Crystal & Symmetry & System & Functional & Remark & Highest zone-center phonon frequency [cm-1] \\
\hline
alpha-SnO & P4/nmm & - & rVV10 & without LO-TO splitting & 429 \\
HfCrSi2C4 & P3m1 & on the lattice of HfTaSi2C4 & r²SCAN & without LO-TO splitting & 747 \\
monoclinic Sc₂Te₃ & P2₁/m & - & SevenNet-0 (machine-learned potential) & without LO-TO splitting & 206 \\
tetragonal Li₂ScBS₄ & I4̄ & - & r²SCAN & without LO-TO splitting & 583 \\